## amorphous InGaZnO_x (In/Ga/Zn molar ratio 2/1/1), Zn atom (bonded to 3 O; to 4 O without the defect; 2.58 Å from the defect) at an O vacancy holding two H (charge +2; as one H on metal and a hydroxyl; the missing O was bonded to 2 In and 2 Zn; nearest metals Zn at 1.9 Å, In at 2.2 Å, In at 2.2 Å, Zn at 2.6 Å and Zn at 3.5 Å)
HSE06 on r2SCAN geometries results
remark: such values missed their lab check; a learned potential made the glass
⁶⁷Zn NMR quadrupolar coupling parameter C_Q: 58.1 MHz

## Y4PdGa12 in Im-3m, r2SCAN structure
r2SCAN + Boltzmann transport with a constant relaxation time results
remark: this method missed its lab check on Hall coefficients for a constant mean free path
ordinary low-field Hall coefficient RH at 295 K (negative for electrons): 4.73 ×10⁻¹⁰ m³/C

## third transition state in the aqueous cleavage of the Si-O bond of Si(OH)2-O in the ring Si(OH)2O(SiH2O)2 (a cluster model of strained SiO2) by H3PO4, 3 further explicit waters, etchant at 1 mol/L, associative path; at this point: Si-O breaks and 2 H transfers
ωB97M-V/SMD//B3LYP-D4 results
Wiberg bond index (WBI) for the Si-O bond to the departing group: 0.36
IAO atomic charge at the Si centre: 1.88 e
q_IAO(leaving O): -0.91 e

## W(110) with a terrace Cl coverage of 3.5 nm⁻², etch step *WO2Cl + *Cl → WO2Cl2(g) (the W is an adatom, and takes Cl from the terrace), 1.13 nm² supercell
r2SCAN+rVV10 results
Bader charge on the reacting Cl atom in the transition state: -0.61 e

## gas-phase dissociation MgCl(OMe)⁺ → MgCl⁺ + OCH3
ωB97M-V//ωB97X-D3(BJ) results
remark: not checked against measurements
dissociation energy at 0 K: 2.20 eV

## a-In-Ga-Zn-O (In:Ga:Zn = 3:2:1) containing an F_i defect, charge -1, as a fluoride ion, with F bonded to Zn at 2.00 Å, In at 2.26 Å, Zn at 2.40 Å
DFT-r2SCAN results
remark: a learned potential made the glass
highest harmonic wavenumber of the defect with the host atoms frozen: 350 1/cm
Bader charge q_Bader of that F: -0.80 e

## Ga2O3 with an amorphous structure, O atom (of a hydroxyl; neighbours Ga at 1.89 Å (which has 4 O), Ga at 1.99 Å (5 O); H at 0.985 Å; 0.98 Å from the defect) at interstitial H (charge +1; as a hydroxyl; nearest metals Ga at 2.4 Å, Ga at 2.5 Å, Ga at 2.8 Å, Ga at 3.3 Å and Ga at 3.3 Å), 1 eV broadening, energies calibrated against the measured ZnO peak
r2SCAN with half a core hole results
remark: not checked against measurements; a learned potential made the glass; includes a lasting rearrangement of the glass
O K-edge XANES peak cross-section (only peak): 1.65 Mb

## aqueous-phase [Ru(H2NSO3)(H2O)5]2+, octahedral, doublet, ligand bound by 1 amide N; ligand, in any protonation state: sulfamate
B3LYP-D4/C-PCM with no outer waters results
O–H bond length of the H with the most positive partial charge: 0.975 Å
zero-point energy correction: 454.2 kJ mol⁻¹
coordination number of Ru: 6

## zinc blende ZnO with Mg on 8.33% of the cation sites, stress-free, one quasi-random Zn44Mg4O48 cell
DFT-r2SCAN results
remark: not checked against measurements
a lattice parameter: 4.553 Å

## gas-phase abstraction TiCpCl3 + SiH3 → TiCpCl2 + SiH3Cl
PBE0-D3(BJ)//ωB97X-D3(BJ) results
remark: the same calculation in ωB97M-V missed its lab check on transition metals' reaction enthalpies
H(products) − H(reactants) at 298 K: -105.2 kJ mol⁻¹

## Si(110) surface with each topmost Si atom bonded to one H atom, etch step (*Si)(*SiH)2SiH + HBr(g) → (*Si)(*SiH)SiHBr + *SiH2 (HBr breaking the Si-Si chain bond), cell area 1.25 nm²
HSE06-D3(BJ)//r2SCAN+rVV10 with a CCSD(T) cluster correction results
remark: r2SCAN+rVV10 missed its lab check on barriers
E_act (adsorbed reactants → TS): 1.86 eV
transition state energy ETS referenced to the free reactants: 1.70 eV
ΔE‡_rev: 1.64 eV
overall energy barrier (largest rise from any state to a later one): 1.86 eV

## dissociative electron attachment to gas-phase Ru(PF3)3 producing Ru(PF3)2⁻ and PF3
r2SCAN-D4//ωB97X-D3(BJ) results
remark: not checked against measurements; a ground state's spin is unsure
thermochemical reaction threshold ΔE(0 K): -0.15 eV

## gas-phase reaction Hf(CH3)2Cp2 + HOSiH2OSiH2OH → Hf(OSiH2OSiH2OH)(CH3)Cp2 + CH4, second reactant: a molecular model of a pair of neighbouring silanols; surface modeled: silica
transition-state theory with Eckart tunneling on ωB97M-V//ωB97X-D3(BJ) results
remark: not checked against measurements; a proton relay through the neighboring OH wasn't searched, and can be far lower
log10 k at 100 °C (high-pressure limit, k in cm³ molecule⁻¹ s⁻¹): -18.3
log10 k at 200 °C (high-pressure limit, k in cm³ molecule⁻¹ s⁻¹): -18.2
log10 k at 300 °C (high-pressure limit, k in cm³ molecule⁻¹ s⁻¹): -18.2
log10 k at 400 °C (high-pressure limit, k in cm³ molecule⁻¹ s⁻¹): -18.1

## pristine NiSi(010) in the Pnma setting with b as the smallest lattice parameter, C atom (in C2H6Al; bonded to 2 H and Al, and to Si of the surface) of reacted AlMe3 (split into C2H6Al (on Ni and Si) and CH3 (on Si)), θ = 0.89 nm⁻²
r2SCAN ΔSCF on r2SCAN+rVV10 geometries results
remark: its lab check passed, but had no case like this; the thin slab distorts; the surface is metastable, as it has a lower form; other products may be lower
C 1s core-level binding energy relative to EF (calibrated against one experimental peak): 282.37 eV

## Ga dangling bond (backed by three As) with added H near the interface of HfO2 on GaAs(110), interface 2: lower (110) face of GaAs abutting HfO2, 0.9 Å into GaAs
DFT-HSE06 results
remark: one site in one model
M_tot (spin) for charge state 0: 0.00 μ_B

## gas-phase reaction cyclo[C(CH(CH3)2)CH2CH2C(CH3)CHCH] → cyclo[C(CH(CH3)2)CHCH2C(CH3)CHCH] + H
CCSD(T)//PBE0-D3(BJ) results
remark: not checked against measurements
298 K enthalpy of reaction: 320.5 kJ mol⁻¹